Computed values

rev-vdW-DF2 run on Rh(CH2CHCH2)2/Rh(211) (remark: this method missed its lab check) finished: formation energy w.r.t. Rh(s) + CH4(g) + H2(g) = 3.59 eV
optB88-vdW//rev-vdW-DF2 run on surface-bound CH3CC on aluminum-terminated Al3Ta(110) (remark: the same calculation in rev-vdW-DF2 missed its lab check) finished: formation energy w.r.t. CH4(g) + H2(g) = 3.66 eV
HISS run on O interstitial near the SiO2/Si3N4 interface, 0.5 Å into the amorphous Si3N4 from interface 1, bonded to 2 Si at charge +1, bonded to 2 Si at charge -2, Fermi level at the VBM of amorphous Si3N4, against O2 molecules (remark: one site in one model; not checked against measurements) finished: defect formation energy in charge state +1 = -1.80 eV, defect formation energy in charge state 0 = -1.13 eV
r2SCAN run on N_O defect in a-In-Ga-Zn-O with a cation ratio of In:Ga:Zn = 1:1:2, O site originally coordinated by two Zn (1.97, 2.07 Å) and two In (2.13, 2.29 Å), Fermi level at the CBM, relative to ½N2 and ½O2 (remark: a learned potential made the glass; not checked against measurements, and a related check on crystals missed; one site in one model) finished: formation energy in charge state +1 = 5.98 eV, formation energy in charge state -1 = 4.12 eV
DD-PBE0 run on amorphous indium gallium zinc oxide (In:Ga:Zn = 2:1:1 in atomic ratio) with interstitial oxygen, at a site where it rests at charge 0 as a peroxide ion, with O bonded to In at 2.19 Å, In at 2.19 Å, and O bonded to Zn at 1.94 Å, Zn at 2.04 Å, Fermi level at the conduction band minimum, against ½O2 (remark: a learned potential made the glass; not checked against measurements, and a related check on crystals missed; one site in one model) finished: formation energy in charge state 0 = 0.82 eV, formation energy in charge state -2 = -1.74 eV
optB88-vdW//rev-vdW-DF2 run on c-CH(O)CHCHCHCH/Ir(211) (remark: the same calculation in rev-vdW-DF2 missed its lab check) finished: energy of formation from H2O(g), CH4(g) and H2(g) = 3.89 eV
r2SCAN run on amorphous indium gallium zinc oxide (In:Ga:Zn = 5:1:3 in atomic ratio) with interstitial chlorine, mean over sites, EF = E_CBM, vs. ½Cl2 (remark: a learned potential made the glass; not checked against measurements) finished: formation energy in charge state -1 = -0.48 eV
HISS run on F_O defect in a-In-Ga-Zn-O with a cation ratio of In:Ga:Zn = 10:1:1, on the oxygen site formerly bound to zinc at 1.97 Å, indium at 2.13 and 2.21 Å and gallium at 2.15 Å, Fermi energy at the conduction band edge, with respect to ½F2 and ½O2 (remark: a learned potential made the glass; not checked against measurements; one site in one model) finished: formation energy in charge state +1 = -1.36 eV
r2SCAN+rVV10//rev-vdW-DF2 run on MoO(NH)(OH) on β-Mo2N(001) with both Mo and N atoms in the terminating layer (remark: the same calculation in rev-vdW-DF2 missed its lab check) finished: formation energy relative to Mo(s), NH3(g), H2O(g) and H2(g) = -2.47 eV
RPBE//rev-vdW-DF2 run on MoO2(C2H4)F/Mo(110) (remark: the same calculation in rev-vdW-DF2 missed its lab check) finished: formation energy relative to Mo(s), CH4(g), HF(g), H2O(g) and H2(g) = -0.66 eV
rev-vdW-DF2 run on SiHCl adsorbed on Si-terminated PtSi(011) (axes b < a < c) (remark: this method missed its lab check) finished: energy of formation from SiH4(g), HCl(g) and H2(g) = -1.42 eV
RPBE//rev-vdW-DF2 run on CNH/IrAl(110) with mixed Al/Ir termination (remark: the same calculation in rev-vdW-DF2 missed its lab check) finished: energy of formation from CH4(g), NH3(g) and H2(g) = 1.91 eV
HISS run on F_O defect in a-In-Ga-Zn-O with a cation ratio of In:Ga:Zn = 3:1:2, O position, pre-defect bond distances (Å): 1.98 (Zn), 2.01 (Ga), 2.08 (In), 2.18 (In), EC − EF = 0, ref. ½F2 and ½O2 (remark: a learned potential made the glass; not checked against measurements; one site in one model; may include the glass's own relaxation) finished: formation energy in charge state +1 = -0.42 eV, formation energy in charge state -1 = -0.14 eV
r2SCAN run on N_O defect in amorphous Ga2O3, in place of an O atom that had three Ga neighbors at 1.82, 1.87 and 2.16 Å, Fermi level at the bottom of the conduction band, with 1/2 N2 and 1/2 O2 as references (remark: a learned potential made the glass; not checked against measurements, and a related check on crystals missed; one site in one model) finished: formation energy in charge state +1 = 6.03 eV, formation energy in charge state -1 = 3.10 eV
HSE06 run on interstitial O in amorphous In-Zn oxide (In:Zn = 1:1), at a site where it rests at charge 0 as a peroxide ion, with O bonded to Zn at 1.94 Å, In at 2.22 Å, Zn at 2.38 Å, and O bonded to Zn at 1.95 Å, In at 2.28 Å, Zn at 2.47 Å, Fermi level at the conduction band minimum, against ½O2 (remark: a learned potential made the glass; not checked against measurements, and a related check on crystals missed; a single hole may be bound too weakly; one site in one model) finished: formation energy in charge state -1 = 1.03 eV
HSE06 (relaxed in HSE06) run on F-for-O substitution in amorphous In-Zn oxide with 1 In to every 2 Zn, O site initially coordinated by four In (2.11, 2.13, 2.26, 2.32 Å), Fermi level at the CBM, chemical potentials from ½F2 and ½O2 (remark: a learned potential made the glass; not checked against measurements; one site in one model; the ion has left its site, so it's more like an interstitial near a neutral vacancy; includes a lasting rearrangement of the glass) finished: formation energy in charge state -1 = 0.28 eV